{"formula": "monoclinic TaVP2O10", "sg": "Cm, No. 8", "xc": "PET-OMat-S (machine-learned potential)", "transverse speed of sound in a polycrystal [km/s]": 2.789, "elastic Debye temperature [K]": 392.7}
{"formula": "trigonal TiOsP", "sg": "P31m, No. 157", "case": "neutral osmium monovacancy (VOs), 27-atom cell", "xc": "GGA-PBEsol", "density of states within about 0.4 eV of the Fermi level [states/eV per atom]": 0.618}